Simulation summary

crystal; system; functional; remark; absolute difference in E_vac between the top and bottom surfaces [eV]
a free-standing (-101) film of 8 cation layers cut from monoclinic (P21/c) HfO2; with 3 H2O taken up on each face per 35 Å² cell; r²SCAN on r²SCAN+rVV10 geometries; "not checked against measurements; sensitive to the arrangement of H"; 0.01